Calculated properties

an O vacancy holding one H in amorphous InGaZnO4 of low density (5.24 g/cm³), mean over sites | HSE06 (remark: a learned potential made the glass; not checked against measurements) | lowest single-hop barrier from metal-bound H to hydroxyl, charge state +1: 1.36 eV | lowest saddle-point energy relative to the initial site for one H hop between metals, q = +1: 1.31 eV
oxygen vacancy in amorphous In–Zn–O (In:Zn = 1:5), averaged over 11 O sites, each coordinated by 4 Zn | HSE06 (remark: a learned potential made the glass; not checked against measurements) | lowest single-hop vacancy migration barrier, charge +2: 0.75 eV
O vacancy occupied by a single H atom in amorphous In-Ga-Zn-O (In:Ga:Zn = 1:4:1), averaged across sites | HSE06 (relaxed in HSE06) (remark: a learned potential made the glass; not checked against measurements) | lowest single-hop barrier from metal-bound H to hydroxyl, charge state +1: 1.33 eV | lowest saddle-point energy relative to the initial site for one H hop between metals, q = +1: 2.00 eV
interstitial H in amorphous In-Ga-Zn oxide (In:Ga:Zn = 5:1:6), mean over sites | HSE06 (relaxed in HSE06) (remark: a learned potential made the glass; not checked against measurements; only 8 of 28 sites gave a value; in r2SCAN it would probably ionise first at some sites; a larger cell would probably lower r2SCAN's barrier at most sites) | lowest single-hop barrier from metal-bound H to hydroxyl, charge state -1: 1.23 eV
V_O+H complex in a-GaZnO with Ga:Zn = 1:1, mean over 9 sites with 2×Ga + 1×Zn around each | HSE06 (remark: a learned potential made the glass; not checked against measurements) | lowest single-hop barrier from metal-bound H to hydroxyl, charge state +1: 1.41 eV
V_O+H complex in a-GaZnO with Ga:Zn = 2:1, mean over 4 sites with 2×Ga + 2×Zn around each | HSE06 (remark: a learned potential made the glass; not checked against measurements) | lowest single-hop barrier from metal-bound H to hydroxyl, charge state +1: 1.27 eV | lowest saddle-point energy relative to the initial site for one H hop between metals, q = +1: 2.25 eV
O vacancy holding two H in amorphous In-Ga-Zn oxide (In:Ga:Zn = 3:1:2), averaged across sites | HSE06 (remark: a learned potential made the glass; not checked against measurements; in r2SCAN it would probably ionise first at some sites; a larger cell would probably lower r2SCAN's barrier at some sites) | lowest single-step E_a (2 M–H → M–H + O–H, q = 0): 1.15 eV
interstitial H in amorphous In-Ga-Zn oxide (In:Ga:Zn = 1:2:1), mean over 5 sites with 1 Ga + 1 Zn around the hydroxyl's O | HSE06 (remark: a learned potential made the glass; not checked against measurements) | E_m,min for one proton hop to another O, q = +1: 0.63 eV
an O vacancy holding one H in amorphous In-Zn oxide (In:Zn = 1:1), mean over sites | HISS (remark: a learned potential made the glass; not checked against measurements; only 9 of 21 sites gave a value; in r2SCAN it would probably ionise first at some sites) | lowest saddle-point energy relative to the initial site for one H hop between metals, q = +1: 1.47 eV
hydrogen interstitial defect in a-In-Zn-O, In/Zn = 2/1, averaged across sites | HSE06 (relaxed in HSE06) (remark: a learned potential made the glass; not checked against measurements; only 9 of 32 sites gave a value; in r2SCAN it would probably ionise first at most sites; a larger cell would probably lower r2SCAN's barrier at most sites) | lowest single-hop barrier from metal-bound H to hydroxyl, charge state -1: 1.23 eV
hydrogen interstitial defect in a-In-Zn-O, In/Zn = 1/2, averaged across sites | DD-PBE0 (remark: a learned potential made the glass; not checked against measurements; only 5 of 28 sites gave a value; in r2SCAN it would probably ionise first at some sites; a larger cell would probably lower r2SCAN's barrier at most sites) | lowest single-hop barrier from metal-bound H to hydroxyl, charge state -1: 1.06 eV